Computed values

HSE06 ΔSCF on r²SCAN+rVV10 geometries gives a surface Al atom (bonded to 3 O and F, and to Cl of the adsorbate; 3.0 Å below the adsorbate-free surface's top heavy atom) beside intact adsorbed TiCl4 on a-Al2O3 with F coverage of 7.2 nm⁻² (θ = 0.90 nm⁻²) (remark: its lab check passed, but had no case like this; one small patch, and a learned potential made the glass; the surface is metastable, as it has a lower form; partly dissociated, with a bond stretched by over 18%; a bond of the surface opens) a ΔBE(Al 2p3/2) vs. the substrate peak of -0.03 eV. r²SCAN ΔSCF on r²SCAN+rVV10 geometries gives a surface Al atom (bonded to 6 Ru and 4 Al, and to Ta of the adsorbate; level with the adsorbate-free surface's top heavy atom) beside intact adsorbed TaF5 on bare RuAl (110) substrate (θ = 1.00 nm⁻²) (remark: its lab check passed, but had no case like this) a ΔBE(Al 2p3/2) vs. the substrate peak of 0.18 eV, an Al 2p3/2 BE shift from the substrate line (initial-state part only) of 0.38 eV and a final-state relaxation term in BE(Al 2p3/2) − BE(substrate Al 2p3/2) of -0.20 eV. PBEsol ΔSCF on r²SCAN+rVV10 geometries gives an Al atom (bonded to 2 C and Cl, and to N of the surface) of intact adsorbed AlMe2Cl on AlN(0001), with NH2 on three in four of the top Al atoms and NH3 on the rest (coverage 1.00 per nm²) (remark: its lab check passed, but had no case like this; the slab has an unscreened polarization field; the slab's own field lowers the top's lines by roughly 0.55 eV against the substrate's) a ΔBE(Al 2p3/2) vs. the substrate peak of -0.30 eV.